- Ge₂SSe, atomically thin sheet: PBEsol electron affinity χ 3.3 eV
- (112̄0) hexagonal CSi surface [P6̄m2], 6.2 Å thick: PBE ionization potential (IP) 5.1 eV; vs experiment: CSi (phase not stated): ionisation energy = 6.5 eV (approximate value)
- monoclinic C₅Nb₂Ta₃ [C2/m], Ta_Nb⁰ defect, pure-element reservoirs, 30-atom supercell: LDA ΔEf 0.0 eV
- orthorhombic O₃PbSn₂ [Pmmn]: rev-vdW-DF2 a-axis length 3.948 Å, unit cell dimension b 11.53 Å, lattice constant c 4.948 Å, mass density 7.264 g cm⁻³, mean distance to the closest neighbouring atom 2.224 Å, average layer spacing d_avg 4.948 Å
- cubic B₆Y [Pm3̄m], Cᵢ⁰ defect, simulation box of 28 atoms: PBEsol electronic DOS in a window of about ±0.4 eV centered on the Fermi energy 0.101 states/eV per atom
- Bi5SbTe9, sheet: LDA (remark: doubtful: it includes the strain energy of another functional's geometry) formation energy from the elements -0.1 eV atom⁻¹
- orthorhombic NiPdSi₂ [Pmn2₁]: PBEsol a-axis length 3.396 Å, unit cell dimension b 5.363 Å, lattice constant c 5.823 Å, mass density 6.928 g cm⁻³, mean distance to the closest neighbouring atom 2.333 Å, min. internuclear distance 2.332 Å
- (010) orthorhombic Ni₂Pd₃PtSi₃ surface [Amm2], 21.2 Å thick: PBEsol electron work function 4.8 eV
- monoclinic Mo₂S₃Se [Pm], V_S⁰ defect (site 1 of 3), pure-element reservoirs, 36-atom supercell: LDA (remark: doubtful: it includes the strain energy of another functional's geometry) ΔEf 3.7 eV
- tetragonal Ag₂O [P4₂/nnm], As_O defect, (001)-oriented, in-plane biaxial strain of -1.6%, 1 of 8 sites doped: PBE a-axis length 4.739 Å, lattice constant c 5.239 Å, average nearest-neighbor distance at the 4-coordinate dopant site 2.424 Å, volume change per atom 5.962 %
- (010) orthorhombic CoF₄Mg surface [Cmmm], 13.2 Å thick: PBEsol+U total magnetic moment per atom 0.5 μ_B/atom
- (112̄0) rhombohedral Mo₂N surface [R3̄m], 7.3 Å thick: PBE electron work function 4.1 eV; vs experiment: Mo2N (phase not stated): work function = 5.33 eV
- cubic Ag₄Br₃Cl [P4̄3m]: GFN1-xTB (tight binding) polycrystalline longitudinal sound velocity 3.059 km s⁻¹, transverse elastic wave velocity in the polycrystal 1.048 km s⁻¹, elastic Debye temperature θD 113.4 K
- trigonal GaInN₂ [P3m1], V_Ga⁰ defect (site 1 of 2), simulation box of 32 atoms: PBEsol (remark: doubtful: the moment doesn't fit the electron count, so bands are partly filled on this k-mesh) total spin magnetic moment of the cell 2.75 μB, maximum local spin moment 0.446 μB
- trigonal C₆Si₅Sn [P3m1], Sb_Sn defect, 1-in-4 replacement: PET-OMAD-S (machine-learned potential) substitution energy 0.3 eV
- trigonal BaMg₂P₂ [P3̄m1], Cu_Mg defect, 1-in-12 replacement: LDA (remark: doubtful: it includes the strain energy of another functional's geometry) substitution energy 2.3 eV